Computed values

At the r2SCAN+rVV10 level, Ca-Mo co-doped m-HfO2 (P21/c), 3.12 cat% Ca and 3.12 cat% Mo (stress-free, one quasi-random Hf30CaMoO64 cell) shows a mean BEC of Ca of 2.55 e, a mean BEC of Hf of 5.16 e, a mean BEC of Mo of 6.33 e and a mean BEC of O of -2.56 e.